When the gas-phase reaction Al(N(CH3)2)2(acac) → Al(N(CH3)2)2(CH3) + CH3C(O)CHCO (acac: acetylacetonate) is calculated with CCSD(T)//PBE0-D3(BJ) (remark: not checked against measurements), the reaction enthalpy at 298 K is 332.3 kJ mol⁻¹.